According to AMSET (on r2SCAN's bands), CeO10Th4 [#139] has a μn (photodiode) of 6.3 cm² V⁻¹ s⁻¹ and a hole drift mobility in the photodiode of 17.6 cm² V⁻¹ s⁻¹.